Calculated properties

La6Zn4AlSi (I4/mmm)
functional: r2SCAN meta-GGA
V/N: 26.5 Å^3/atom